Computed values

## SnNiCu2 (P4/mmm, tetragonal)
r2SCAN results
reflectance at 450 nm: 49 %
reflectance at 550 nm: 56 %
reflectance at 633 nm: 58 %
reflectance at 650 nm: 59 %

## MnPd6Ag3 (P21/m)
r2SCAN results
formation energy from the elements: -0.15 eV atom⁻¹